Calculated properties

Compound & Space group & Case & Functional & Remark & Result \\
\hline
Si dangling bond (backed by three Si) with B in place of the Si near the interface of nitrided SiO2 on Si(001) & - & 1.4 Å on the silicon side of interface no. 1 & HSE06 & one site in one model; not checked against measurements & passivation reaction energy (negative if exothermic) exchanging atoms with α-rhombohedral B and Si (Fermi level at mid-gap of Si) 0.53 eV \\
monoclinic ZrO2 & P21/c & Ta on Zr's site next to Y on Zr's site, charge +1, spin 1/2, about C1 symmetry, nucleus: Ta with 7 O at 1.91 to 2.23 Å, part of the defect, 3.71 Å from the atom with the most spin & HSE06 & transition-metal guests' couplings missed their lab check; the isotropic part lacks core polarization; in a test radical the isotropic part was over 25% off the all-electron value & axial component b of the ¹⁸¹Ta hyperfine tensor (A∥ = A_iso + 2b) 0.20 MHz \\